1. V2Te2O9 (space group P2_1/c), substitutional Mo on the vanadium site (Mo_{V}), 4e Wyckoff site, (x, y, z) = (-0.0, 0.25, 0.04): r2SCAN with HSE06 band edges (remark: further charges may be stable) transition level ε(1+/0) measured from the VBM 2.38 eV, donor ionization energy (1+/0) 0.85 eV
2. (001)-oriented MgGeP2 surface (space group I-42d), top layer a half-occupied layer of P, then MgGe: r2SCAN energy of occupied surface states above the valence band maximum 0.56 eV, bulk CBM minus lowest unoccupied surface-state energy 0.68 eV, directionally averaged tensile surface stress 1.3 N/m
3. CsAs2Se3 (space group Pnma), substitutional P on the Se site (P_{Se}), position 8d, fractional coordinates 0.14, 0.01, 0.85, growth limit with the lowest E_form for this defect: r2SCAN+rVV10 with HSE06 band edges ΔH_f (E_F = E_VBM + E_g/2) 1.15 eV
4. In2MoO6 (space group P42/mnm), Sn on In's site: r2SCAN with HSE06 band edges (remark: further charges may be stable; Its formation energy is below zero at every Fermi level, so either the crystal takes up this defect in bulk, or a competing phase that would limit it isn't listed) transition level ε(1+/0) measured from the VBM 1.98 eV, donor ionization energy (1+/0) 0.33 eV